{"formula": "GeAsSe", "sg": "Pnna, #52", "xc": "derived from AMSET without the carriers' screening of phonons (r²SCAN's bands fitted to HSE06's, with spin-orbit coupling), and from the phonons' Boltzmann equation (r²SCAN+rVV10)", "dimensionless figure of merit at 600 K, optimized over hole concentration, with the phonon thermal conductivity scaled from 300 K": 0.259}
{"formula": "Hg3BeTe4", "sg": "P-43m, #215", "xc": "derived from AMSET without the carriers' screening of phonons (r²SCAN's bands fitted to HSE06's, with spin-orbit coupling), and from the phonons' Boltzmann equation (r²SCAN+rVV10)", "dimensionless figure of merit at 600 K, optimized over hole concentration, with the phonon thermal conductivity scaled from 300 K": 1.15}
{"formula": "Na2ZnSe2", "sg": "Ibam, #72", "xc": "derived from AMSET without the carriers' screening of phonons (r²SCAN's bands fitted to HSE06's, with spin-orbit coupling), and from the phonons' Boltzmann equation (r²SCAN+rVV10)", "dimensionless figure of merit at 600 K, optimized over hole concentration, with the phonon thermal conductivity scaled from 300 K": 0.241}
{"formula": "chalcopyrite BeSnP2", "xc": "derived from AMSET without the carriers' screening of phonons (r²SCAN's bands fitted to HSE06's, with spin-orbit coupling), and from the phonons' Boltzmann equation (r²SCAN+rVV10)", "dimensionless figure of merit at 600 K, optimized over hole concentration, with the phonon thermal conductivity scaled from 300 K": 0.13}
{"formula": "SrSn2O3", "sg": "Pnma, #62", "xc": "derived from AMSET without the carriers' screening of phonons (r²SCAN's bands fitted to HSE06's, with spin-orbit coupling), and from the phonons' Boltzmann equation (r²SCAN)", "dimensionless figure of merit at 600 K, optimized over hole concentration, with the phonon thermal conductivity scaled from 300 K": 0.118}
{"formula": "LiCuIn2Te4", "sg": "I-4, #82", "xc": "derived from AMSET without the carriers' screening of phonons (r²SCAN's bands fitted to HSE06's, with spin-orbit coupling), and from the phonons' Boltzmann equation (r²SCAN+rVV10)", "dimensionless figure of merit at 600 K, optimized over hole concentration, with the phonon thermal conductivity scaled from 300 K": 0.335}
{"formula": "CsGaS2-mC16", "xc": "derived from AMSET without the carriers' screening of phonons (r²SCAN's bands fitted to HSE06's, with spin-orbit coupling), and from the phonons' Boltzmann equation (r²SCAN+rVV10)", "dimensionless figure of merit at 600 K, optimized over hole concentration, with the phonon thermal conductivity scaled from 300 K": 0.137}
{"formula": "Li2MgSiS4", "sg": "Pmn2_1, #31", "xc": "derived from AMSET without the carriers' screening of phonons (r²SCAN's bands fitted to HSE06's, with spin-orbit coupling), and from the phonons' Boltzmann equation (r²SCAN+rVV10)", "dimensionless figure of merit at 600 K, optimized over hole concentration, with the phonon thermal conductivity scaled from 300 K": 0.0312}